First-principles data

Q: What does hybrid DFT (HSE06) give for Zn2GaAl2 [P-3m1, #164]?
A: The volume is 18.1 Å³/atom.